Calculated properties

| Formula | Case | Method | Remark | Result |
|---|---|---|---|---|
| gas-phase dissociation CuCp(C2H4) → CuCp + C2H4 | - | B2GP-PLYP-D3(BJ)//ωB97X-D3(BJ) | not checked against measurements | BDE at 0 K 1.89 eV |
| Si | interstitial nitrogen (Nᵢ), neutral charge state, 1 unpaired electron, defect concentration 1 × 10²⁰ cm⁻³ | r²SCAN + T-matrix and Boltzmann transport | this method missed its lab check; leaves out scattering by the defect's spin or reorientation | κph at 300 K for a 20 nm phonon-boundary scattering length 13.4 W/m-K; κph at 300 K for a 100 nm phonon-boundary scattering length 26.6 W/m-K; κph at 300 K for a 1000 nm phonon-boundary scattering length 47.4 W/m-K |